DFT results

Compound & Symmetry & Functional & Lattice thermal conductivity at 300 K by Slack's formula [W/(m K)] \\
\hline
Ba$_{2}$MgO$_{6}$Te & Fm$\bar{3}$m, #225 & Slack's formula on r2SCAN's elastic constants & 15.7 \\